{"formula": "monoclinic HfO2", "sg": "P21/c", "case": "Cu on Hf's site", "xc": "r2SCAN with HSE06 band edges", "remark": "further charges may be stable", "E(2-/-) - E_VBM [eV]": 1.88, "E_CBM - E(2-/-) [eV]": 3.81, "E(3-/2-) - E_VBM [eV]": 4.06, "E_CBM - E(3-/2-) [eV]": 1.63}
{"formula": "LaBi₃Te₆", "sg": "P2₁/m", "case": "missing Bi atom, Wyckoff position 2e at (0.6, 0.25, 0.15)", "xc": "HSE", "E(-/+) - E_VBM [eV]": 0.27, "E_CBM - E(-/+) [eV]": 0.86, "E(3-/-) - E_VBM [eV]": 0.50, "E_CBM - E(3-/-) [eV]": 0.63}
{"formula": "Li₂Mg₂(SO₄)₃", "sg": "Pbcn", "case": "Zn-for-Li substitution", "xc": "r2SCAN with HSE06 band edges", "remark": "further charges may be stable", "E(-/+) - E_VBM [eV]": 5.23, "E_CBM - E(-/+) [eV]": 2.53}
{"formula": "CaGa2O4", "sg": "P21/c", "case": "Ga vacancy, site 4e at 0.3 0.1 0.89", "xc": "r2SCAN with HSE06 band edges", "remark": "further charges may be stable", "E(+/3+) - E_VBM [eV]": 1.33, "E_CBM - E(+/3+) [eV]": 3.55, "E(-/+) - E_VBM [eV]": 1.84, "E_CBM - E(-/+) [eV]": 3.04, "E(3-/-) - E_VBM [eV]": 2.79, "E_CBM - E(3-/-) [eV]": 2.09}
{"formula": "Ba₃(BO₃)P", "sg": "P6₃/mmc", "case": "Si-for-B substitution", "xc": "HSE", "E(0/+) - E_VBM [eV]": 0.60, "E_CBM - E(0/+) [eV]": 1.67, "E(-/0) - E_VBM [eV]": 1.06, "E_CBM - E(-/0) [eV]": 1.21}
{"formula": "TiGeO₄", "sg": "Cmmm", "case": "F-for-O substitution, Wyckoff site 4h, x = 0.2, y = 0, z = 0.5", "xc": "r2SCAN with HSE06 band edges", "remark": "further charges may be stable", "E(0/+) - E_VBM [eV]": 2.75, "E_CBM - E(0/+) [eV]": 0.14}
{"formula": "Zn₃P₂S₈", "sg": "P-4n2", "case": "F-for-S substitution, Wyck. 8i, x/a = 0.03, y/b = 0.24, z/c = 0.37", "xc": "HSE", "E(-/+) - E_VBM [eV]": 2.00, "E_CBM - E(-/+) [eV]": 1.46}
{"formula": "alpha-magnesium arsenide", "case": "O-for-As substitution, 24d site (0.27, 0, 0.25)", "xc": "r2SCAN with HSE06 band edges", "E(0/+) - E_VBM [eV]": 1.59, "E_CBM - E(0/+) [eV]": 0.46, "E(-/0) - E_VBM [eV]": 1.81, "E_CBM - E(-/0) [eV]": 0.24}
{"formula": "ordered Hg₀.₂₅Cd₀.₇₅Se", "sg": "P-43m", "case": "Se antisite on the Hg site", "xc": "DD-RSH-CAM", "E(+/2+) - E_VBM [eV]": 0.35, "E_CBM - E(+/2+) [eV]": 1.09, "E(0/+) - E_VBM [eV]": 0.61, "E_CBM - E(0/+) [eV]": 0.83}
{"formula": "argyrodite-type Ag₇TaS₆", "sg": "Pc", "case": "Fe-for-Ta substitution", "xc": "r2SCAN with HSE06 band edges", "E(0/+) - E_VBM [eV]": 0.37, "E_CBM - E(0/+) [eV]": 1.32, "E(-/0) - E_VBM [eV]": 0.63, "E_CBM - E(-/0) [eV]": 1.06, "E(2-/-) - E_VBM [eV]": 1.04, "E_CBM - E(2-/-) [eV]": 0.65}
{"formula": "Sr₃Ga₄O₉", "sg": "P-1", "case": "Li-for-Sr substitution, Wyck. 2i, x/a = 0.06, y/b = 0.05, z/c = 0.19", "xc": "HSE", "E(0/+) - E_VBM [eV]": 0.83, "E_CBM - E(0/+) [eV]": 3.85, "E(-/0) - E_VBM [eV]": 1.18, "E_CBM - E(-/0) [eV]": 3.51}
{"formula": "BeGeN2", "sg": "Pna21", "case": "N vacancy, site 4a at 0.07 0.12 0.37", "xc": "HSE", "remark": "further charges may be stable", "E(0/+) - E_VBM [eV]": 3.17, "E_CBM - E(0/+) [eV]": 1.85, "E(-/0) - E_VBM [eV]": 3.78, "E_CBM - E(-/0) [eV]": 1.24}